Q: What does HSE06 give for rhombohedral NiB4 in R-3m?
A: The lowest optical phonon at the zone centre (negative if imaginary) is 286.1 cm⁻¹.

Task: estimate the r2SCAN result for tetragonal LiNi2P2 in I4/mmm (+3% biaxial strain in the (001) plane).
Answer: strain normal to the (001) plane -2.127 %

Q: What does r2SCAN give for In4AsSb3 in R3m?
A: The volume is 33.5 Å³/atom.

Task: estimate the MACE-MPA-0 (machine-learned potential) result for tetragonal ZrTiPt2Cu2In2 in P-4m2.
Answer: volume 16.9 Å³/atom

Task: estimate the r2SCAN result for Cu2InGaO4 in C2/m.
Answer: mean distance from the Ga site to its 6 nearest neighbours 2.017 Å

Q: What does HSE06+D3(BJ) give for CaMgAsCl in R-3m?
A: The calculated smallest direct gap is 3.379 eV and the hole mass (harmonic mean over directions) is 0.508 m_e.

Task: estimate the HSE06+D3(BJ) result for trigonal InGa2TeSe2 in P3m1 (+2.4% biaxial strain in the (0001) plane).
Answer: volume 27.6 Å³/atom

Task: estimate the vdW-DF3-opt1 result for tetragonal Ca3ZnN2O in P4/mmm.
Answer: hole mass (harmonic mean over directions) 0.658 m_e